DFT results

r2SCAN ΔSCF predicts that a Zn atom (neighbours O at 1.85, 1.90, 2.06 and 2.10 Å; nearest metal Zn at 2.93 Å) in amorphous InGaZnO4 of low density (5.24 g/cm³) (defect-free, quenched sample 4) (remark: not checked against measurements; a learned potential made the glass) has a core-level Zn 2p binding-energy shift (relative to its element's mean in the defect-free film) of -0.03 eV.